{"formula": "BaSrV2S6", "sg": "P-6m2, hexagonal", "xc": "GGA-PBE", "volume [Å3/atom]": 21.8}